Calculated properties

CrAg₇ (space group #225)
functional: r²SCAN
magnetization: 0.39 T
spin polarization at the Fermi level: -18 %